Computed values

- Au₂BiSb (P4/mmm): rev-vdW-DF2 lowest optical phonon frequency at Γ (imaginary shown as negative) 24.98 cm-1
- Pt3Au (Pm-3m): DFT (PBEsol) lowest optical phonon frequency at Γ (imaginary shown as negative) 118.0 cm-1
- ordered Sn₀.₂₅Ge₀.₇₅ (P3̄m1), +4.5% equibiaxial strain in (0001): DFT (PBE) lowest optical phonon frequency at Γ (imaginary shown as negative) 36.59 cm-1
- zinc indium sulfide (ZnIn₂S₄) (I4̄): PBE+D3 lowest optical phonon frequency at Γ (imaginary shown as negative) 83.67 cm-1
- CoPt (Imm2): MACE-MPA-0 (machine-learned potential) lowest optical phonon frequency at Γ (imaginary shown as negative) 84.48 cm-1
- GaS, sheet, +1.2% biaxial strain in its plane: DFT (PBE) lowest optical phonon frequency at Γ (imaginary shown as negative) 68.30 cm-1
- ordered Cd₀.₇₅Zn₀.₂₅S (P4̄3m), under biaxial strain of +1% in the (001) plane, other dimensions fixed: Stillinger-Weber (force field) lowest optical phonon frequency at Γ (imaginary shown as negative) 128.7 cm-1
- ordered InTe₀.₅Se₀.₅ (R3m): PET-OMat-S+D3(BJ) (machine-learned potential) lowest optical phonon frequency at Γ (imaginary shown as negative) 33.38 cm-1
- alpha-GeTe (R3m): PET-OMAD-S (machine-learned potential) lowest optical phonon frequency at Γ (imaginary shown as negative) 76.49 cm-1
- BiIn2GaO6 (R3): vdW-DF lowest optical phonon frequency at Γ (imaginary shown as negative) 105.7 cm-1
- strontium nitride (Sr₂N) (R3̄m), +1.6% [0001] uniaxial strain: WC lowest optical phonon frequency at Γ (imaginary shown as negative) 106.8 cm-1
- sodium barium silicide (Na₂BaSi₄) (Ima2): DFT (PBE) lowest optical phonon frequency at Γ (imaginary shown as negative) 30.50 cm-1